Computed values

With DFT (PBEsol), we obtain for a neutral vacant O site (next to 2 Zr) in TiZr2Ba3O9 in P-3m1, trigonal (30-atom cell, from the pure elements) (remark: doubtful) a ΔE_f of 6.3 eV.
With DFT (r2SCAN), we obtain for the (001) surface of Zn4Pt2La in P42/mnm, tetragonal (10.5 Å film) a mean nearest-neighbour (NN) spacing of 2.616 Å, a slab thickness between the outermost nuclei of 8.386 Å and a shortest nearest-neighbor distance of 2.539 Å.
Calculations on a Pd dopant on a Si site in C54-TiSi2 (1 in 24) with SCAN+rVV10 yield a density of states N(E) averaged over approximately E_F ± 0.4 eV of 0.427 states/eV per atom.
With r2SCAN+D3(BJ), we obtain for the (010) surface of CdSiPAs in Cc (4.1 Å film) an IP of 5.7 eV.
With DFT (PBEsol), we obtain for Sc2YS3 in P-3m1, trigonal an elastic constant C33 of 149.2 GPa, an elastic constant C44 of 89.71 GPa, a ν_VRH of 0.279, an aggregate compressional wave velocity V_P of 6.574 km s⁻¹, a transverse acoustic velocity v_T in polycrystalline form of 3.638 km s⁻¹ and a θ_D from the mean sound velocity of 459.4 K.
Calculations on a (10-10) thin film of Sn2Ca (about 12 Å thick) with DFT (PBEsol) yield a calculated band-gap energy of 0.0 eV.
With r2SCAN+SOC, we obtain for P substituting for C (site 1 of 4) in Hf5ZrC4N2 in P3m1 (1 in 16) (remark: doubtful: it includes the strain energy of another functional's geometry) a substitution energy of 1.8 eV.
Calculations on a neutral vacant S site (site 1 of 5) in ordered Cd0.5Zn0.5S0.625Te0.375 in P3m1, trigonal (48-atom cell) with HISS yield a calculated maximum gap around the Fermi energy of 1.036 eV and a calculated energy of the lowest unoccupied state relative to the highest occupied state of 1.036 eV.
Calculations on Ga2Zn2AuMg11 in P1, triclinic (close pair) with DFT (r2SCAN) yield a density of states N(E) averaged over approximately E_F ± 0.4 eV of 0.345 states/eV per atom.
With DFT (PBEsol), we obtain for an In dopant on a Ca site (site 3 of 3) in breyite (CaSiO3) (1 in 6) a substitution energy of 5.3 eV.
With hybrid DFT (HSE06), we obtain for the (110) surface of IrNaK2H6 in Fm-3m, cubic (8.5 Å film) a slab thickness between the outermost nuclei of 8.019 Å and a shortest nearest-neighbor distance of 1.643 Å.
Calculations on GeSi5 in Cc, monoclinic with hybrid DFT (HSE06) yield a calculated maximum gap around the Fermi energy of 1.159 eV and a calculated energy of the lowest unoccupied state relative to the highest occupied state of 1.159 eV.
With MS-B86bl, we obtain for the (10-10) surface of W2Nb in P-3m1, trigonal (7.8 Å film) a density of states N(E) averaged over approximately E_F ± 0.2 eV of 0.935 states/eV per atom.
With DFT (PBEsol), we obtain for P substituting for C in TaMo4CN4 in P3m1 (1 in 4) a substitution energy of 1.0 eV.
Calculations on a neutral vacant Pt site in Au9PdPt2 in P4/mmm, tetragonal (24-atom cell) with HSEsol yield a density of states N(E) averaged over approximately E_F ± 0.4 eV of 0.262 states/eV per atom.
With AM05, we obtain for Ga3Al2Sb3Se3 in Pmm2, orthorhombic (remark: doubtful: it includes the strain energy of another functional's geometry) an enthalpy of formation of -0.3 eV atom⁻¹.
Calculations on GaCuY2 in P4/mmm, tetragonal with DFT (PBEsol) yield an enthalpy of formation of -0.4 eV atom⁻¹.
With SevenNet-0 (machine-learned potential), we obtain for Ru2Y4Mg3 in P2/m, monoclinic an enthalpy of formation of -0.3 eV atom⁻¹.
Calculations on a nanosheet of CuC4N2H4Cl2 with hybrid DFT (HSE06) yield a unit cell dimension a of 3.874 Å, a lattice parameter b of 6.808 Å and a thickness excluding van der Waals radii of 3.987 Å.
Calculations on a neutral S vacancy in HfZrTaS6 in P312 (27-atom cell) with r2SCAN+D3(BJ) yield a mean outward relaxation of the nearest neighbours around the defect of 0.364 Å and a maximum displacement of a host atom from its unrelaxed position of 0.416 Å.
Calculations on NpY3Sb4 in Pm-3m, cubic with DFT (LDA) (remark: doubtful: it includes the strain energy of another functional's geometry) yield an enthalpy of formation of -0.8 eV atom⁻¹.
Calculations on P substituting for N in Ga7N3As4 in R3 (1 in 6) with SevenNet-0 (machine-learned potential) yield a substitution energy of -0.7 eV.
Calculations on a neutral Y-on-Na antisite defect (site 2 of 2) in YNa2KCl6 in R3, rhombohedral (30-atom cell, from the pure elements) with r2SCAN+D3(BJ) yield a ΔE_f of 2.2 eV.
Calculations on a neutral Ga vacancy in TiRhPdGa in I-4m2 (32-atom cell) with r2SCAN+SOC (remark: doubtful: the average over energy may be far from the value at the Fermi level itself, and can even change the other way) yield a density of states N(E) averaged over approximately E_F ± 0.4 eV of 0.429 states/eV per atom.
With DFT (PBEsol), we obtain for the (010) surface of Cu2I3 in Cc, monoclinic (18.4 Å film) an electron work function of 5.7 eV.
Calculations on a Zn dopant on an As site in UAs in Fm-3m, cubic (1 in 16) with DFT (LDA) (remark: doubtful) yield a total spin moment m_s of the cell of 33.61 Bohr magnetons.
Calculations on a nanosheet of CdCl2 in R-3m, rhombohedral (5 layers) with PBEsol+D3(BJ) (remark: doubtful) yield a reciprocal of the direction-averaged inverse hole effective mass of 5.100 m0.
Calculations on a neutral Ca interstitial in CaPt3Al2 in P6/mmm (36-atom cell, from the pure elements) with BEEF-vdW (remark: doubtful: it includes the strain energy of another functional's geometry) yield a ΔE_f of 0.8 eV.
With OFR2, we obtain for a nanosheet of Hf2PSe2 in R-3m, rhombohedral (1 layer) (remark: doubtful) an electron work function of 5.0 eV.
Calculations on a neutral vacant Sn site in SnNiSc in P-62m, hexagonal (27-atom cell) with DFT (r2SCAN) yield a density of states N(E) averaged over approximately E_F ± 0.4 eV of 0.466 states/eV per atom.
With hybrid DFT (HSE06), we obtain for the (11-20) surface of Ga2Al2BAs5 in R3m (3.9 Å film) an IP of 5.8 eV.
With MS1, we obtain for Ag substituting for In in La3RuIn in R3c (1 in 6) a density of states N(E) averaged over approximately E_F ± 0.4 eV of 0.805 states/eV per atom.